At the r2SCAN level, ordered Rb0.5K0.5Br (Fm-3m) (same cell size and shape as RbKCl2) shows a calculated bandgap of 5.42 eV.

At the r2SCAN+SOC level, Na2LaScSeS3 (Pm) shows a hole effective mass (harmonic mean over directions) of 0.667 mₑ.

At the r2SCAN level, BaCu2GeSe4 (I222) (ε_biax = +1.5% in the (001) plane) shows a lowest ω_opt(Γ) (< 0 if imaginary) of 11.38 cm⁻¹.

At the PBEsol level, KNaAsH (P3m1) (remark: doubtful) shows a static dielectric constant κ of 12.9.

According to r2SCAN, 1T-TaS2 (P-3m1) (-1.2% biaxial strain in the (0001) plane) has a calculated bandgap of 0.00 eV.

According to r2SCAN, AgTaTe3 (Cmcm) has an average volume per atom of 26.2 A^3/atom.

According to PBEsol, ordered Sr0.5Ca0.5O2 (C2) has a polycrystalline transverse sound velocity of 3.190 km s⁻¹ and a Debye temperature Θ_D from the average sound velocity of 443.7 K.

At the HSE06 level, Au2MnGeSe4 (I-42m) shows a ΔH_f of -0.32 eV/atom.

At the LDA level, Sc4AsTe3 (Cmmm) shows an average volume per atom of 22.6 A^3/atom.

According to PBEsol, K3RbAg2Bi2 (Pm) has a lowest ω_opt(Γ) (< 0 if imaginary) of 38.89 cm⁻¹.

According to TASK, AgIn2GaF6 (P-3m1) has a m_e* of 0.70 mₑ.

At the SevenNet-l3i5 (machine-learned potential) level, RbKCaH4 (I4mm) shows a shear modulus (VRH average) of 13.34 GPa, a VRH-averaged elastic modulus E of 32.38 GPa, a C11 of 39.90 GPa, a C12 of 10.07 GPa, a C13 of 9.53 GPa and a C33 of 32.18 GPa.

According to HSE06, SnB2O3H2 (P31m) (remark: doubtful: it includes the strain energy of another functional's geometry) has a ΔH_f of -1.44 eV/atom.

According to HISS+SOC, Mo2SSe2Te (P3m1) has a density of electronic states g(E) within roughly 0.2 eV on either side of the Fermi level of 0.254 states/eV per atom.

At the HSE06 level, PtAu (P63/mmc) shows a density of electronic states g(E) within roughly 0.2 eV on either side of the Fermi level of 0.405 states/eV per atom and an average v_F of 8.902 10⁵ m/s.

At the LDA level, orthorhombic BaGeO3 (remark: doubtful: it includes the strain energy of another functional's geometry) shows a ΔH_f of -2.54 eV/atom.

According to GAM, InB3P2As2 (Cm) has a ΔH_f of 0.20 eV/atom.

At the SevenNet-l3i5 (machine-learned potential) level, K4Pd2S3O3 (Cm) shows a ΔH_f of -0.63 eV/atom.

At the r2SCAN level, GeSiC (P3m1) (at 3 GPa) shows a ρλ along the c-axis of 25.10 10⁻¹⁶ Ω m².

According to r2SCAN, KNa3SiCN4 (Cm) has an average volume per atom of 15.8 A^3/atom.

At the r2SCAN level, Au3Ge (Pm-3m) shows a ΔH_f of 0.17 eV/atom.

At the PBEsol level, FeNiZn2 (P4/mmm) shows a polycrystalline longitudinal sound velocity of 5.444 km s⁻¹, a polycrystalline transverse sound velocity of 2.853 km s⁻¹ and a Debye temperature Θ_D from the average sound velocity of 417.6 K.

According to PBEsol, Y4AsBiSb2 (Cmmm) (ε_biax = -3.6% in the (001) plane) has an average volume per atom of 26.5 A^3/atom.

At the r2SCAN+SOC level, MgHfAu4Zn2 (P4/mmm) shows an average volume per atom of 17.0 A^3/atom.